Calculated properties

We ran r²SCAN on BiO4ThY2 [#123] and found that its width of the clear window above the lowest plasmon is 0.76 eV, its width of the hyperbolic range of photon energy is 1.66 eV, its chroma C* is 34, its lightness L* is 42, its redness a* is 33 and its yellowness b* is -10.
When B6Co20V3 [#225] is calculated with r²SCAN, the bulk modulus is 240 GPa.
We ran r²SCAN on the Bi4O11SrTa2Te(100) surface [#26] (remark: may be polar) and found that its surface energy is 1.1 J/m2.
When Cd2InPd2Pt [#26] is calculated with r²SCAN, from the optical spectrum, the plasma energy of the free electrons is 6.14 eV.
When CaTe2 [Pa-3] is calculated with r²SCAN+rVV10, the bulk modulus is 34 GPa.
We ran r²SCAN on GdO3Ta [#38] and found that its bulk modulus is 177 GPa.
When the BiCsSn(010) surface [#36] is calculated with r²SCAN, the ionization potential is 1.2 eV.
When Sc3BN [R-3m] is calculated with PBEsol (remark: the magnetic order is undecided), the magnetic moment is 0.0 μB/atom.